ordered Ge0.9Si0.1 (I-4), Sn_Si, 1 in every 4 substituted by GFN1-xTB (tight binding) => calculated gap between filled and empty levels 0.000 eV